Crystal; System; Method; Remark; Result
S substituting for Cu at the metastable form of the coincidence interface of Al-terminated θ-CuAl2(001) with N-terminated WC-type TaN(0001); substituting on the most compressed Cu site, one solute atom per 1.08 nm², matched at 3:15 surface cells, rotated by 15°, TaN strained by 0.1% and -3.7%; r2SCAN meta-GGA; "not checked against measurements; an idealized interface, with no sites tried inside the TaN; the clean interface may be only metastable; a lower structure may exist; the solute relaxes over 1 Å off that site"; ΔE_seg from a substitutional site in bulk CuAl2 (negative = attractive) -1.04 eV
S substituting for Cu at the (101)[010] symmetric tilt grain boundary in θ-CuAl2; one solute atom per 0.92 nm²; RPBE; "not checked against measurements; a lower structure of the clean boundary exists; the solute relaxes over 1 Å off that site"; solute segregation energy to the energetically preferred site from a substitutional site in bulk CuAl2 (negative if bound) -0.52 eV
S substituting for Al at the coincidence interface of Al-terminated θ-CuAl2(001) with two sheets of graphene; substituting on the most compressed Al site, one solute atom per 1.08 nm², matched at 3:20 surface cells, rotated by 15°, graphene strained by 3.5% and -0.4%; r2SCAN+rVV10; "not checked against measurements; an idealized interface, with no sites tried inside the graphene"; ΔE_seg from a substitutional site in bulk CuAl2 (negative = attractive) 0.51 eV
Cl substituting for Cu at the coincidence interface of Al-terminated θ-CuAl2(001) with O-terminated α-quartz SiO2(0001); 1.08 nm² of interface per solute atom, surface cell ratio 3:5, relative rotation 15°, residual SiO2 strain 3.5% / -0.4%; GGA-PBEsol; "not checked against measurements; an idealized interface, with no sites tried inside the SiO2; the partner has distorted; a lower structure may exist; the solute relaxes over 1 Å off that site"; solute segregation energy to the energetically preferred site from a substitutional site in bulk CuAl2 (negative if bound) -3.08 eV